Computed values

(0001) face of beta-Si$_3$N$_4$ carrying 6.0 NH$_2$ sites and 6.0 NH sites per nm², band of the Si-N stretch of NH2 bonded to Hf and Si (the higher in wavenumber of 2 such; 3 modes per cell) at the reacting site after the step N-H* + HfBr4 → N-HfBr3* + HBr, 1.5 nm² cell
functional: r2SCAN+rVV10
remark: such values missed their lab check in r2SCAN+rVV10; the product may have lower forms
ω$_{harm}$ (intensity-weighted mean): 817 cm-1
ν̃_harm with H replaced by ²H: 790 cm-1

clean Mo(110), band of the skeletal bend at C bonded to three C and Ru (the 3rd highest in wavenumber of 3 such; 2 modes per cell) at the reacting site after the step Ru(dmbd)(CO)3 → Ru(dmbd)(CO)2* + CO* (dmbd = 2,3-dimethylbutadiene), 1.1 nm² cell
functional: r2SCAN+rVV10
remark: such values missed their lab check in r2SCAN+rVV10; the product may have lower forms
ω$_{harm}$ (intensity-weighted mean): 434 cm-1
ν̃_harm with H replaced by ²H: 387 cm-1

bare Ru(0001), band of the symmetric Si-C stretch of CH3 bonded to Ru and Si (one mode per cell) at the reacting site after the step SiHMe3 → SiMe3* + H*, 1.0 nm² cell
functional: r2SCAN+rVV10
remark: such values missed their lab check in r2SCAN+rVV10; the product may have lower forms
harmonic normal-mode frequency: 576 cm-1
ν̃_harm with H replaced by ²H: 538 cm-1

Q³ α-cristobalite SiO$_2$(101) surface (4.9 SiOH nm⁻²), band of the O-H stretch of OH bonded to Hf (the 3rd highest in wavenumber of 3 such; one mode per cell) at the reacting site before the step Hf-O-H* + Hf(NMe2)4 → Hf-O-Hf(NMe2)3* + HNMe2 (earlier: HfCl4 binds at O-H and loses Cl as HCl, then H2O replaces the grafted group's Cl with OH, releasing HCl (three times)), 1.6 nm² cell
functional: rev-vdW-DF2
remark: such values missed their lab check in r2SCAN+rVV10
harmonic normal-mode frequency: 3683 cm-1

otherwise H-terminated Si(110), band of the antisymmetric C-H stretch of CH3 bonded to Si (2 modes per cell) at the reacting site after the step SiH3CH3(g) → SiH2CH3* + H* (at two bonded surface atoms (bare Ge and bare Ge)), 1.3 nm² cell
functional: r2SCAN+rVV10
remark: the product may have lower forms
ω$_{harm}$ (intensity-weighted mean): 3102 cm-1
ν$_{anh}$ (Morse estimate): 2975 cm-1
ν̃_harm with H replaced by ²H: 2295 cm-1

clean Rh(111), band of the rock of CH3 bonded to C (mixed with the twist of CH2 bonded to C and Zn; the 3rd highest in wavenumber of 4 such; 3 modes per cell) at the reacting site after the step ZnEt2 → ZnEt* + Et*, 1.0 nm² cell
functional: DFT-PBEsol
remark: such values missed their lab check in r2SCAN+rVV10; the product may have lower forms
ω$_{harm}$ (intensity-weighted mean): 888 cm-1

amorphous InGaZnO$_4$ surface with 6.9 OH groups per nm², band of the umbrella of CH3 bonded to C (3 modes per cell) at the reacting site before the step O-SiH2(NHtBu)* + H2O → O-SiH2(OH)* + tBuNH2 (earlier: SiH2(NHtBu)2 binds at O-H and loses NHtBu as tBuNH2), 1.2 nm² cell
functional: rev-vdW-DF2
remark: such values missed their lab check in r2SCAN+rVV10; one small patch, and a learned potential made the glass
ω$_{harm}$ (intensity-weighted mean): 1356 cm-1

Si$_{0.5}$Ge$_{0.5}$(100) surface with OH on the dimer Si and H on the dimer Ge, in a zigzag pattern along each row, band of the rock of CH3 bonded to Si (the 3rd highest in wavenumber of 3 such; one mode per cell) at the reacting site after the step O-H* + SiMe3(NMe2) → O-SiMe3* + HNMe2, 1.2 nm² cell
functional: r2SCAN+rVV10
remark: one random arrangement of the alloy; the product may have lower forms
harmonic normal-mode frequency: 688 cm-1
ν̃_harm with H replaced by ²H: 516 cm-1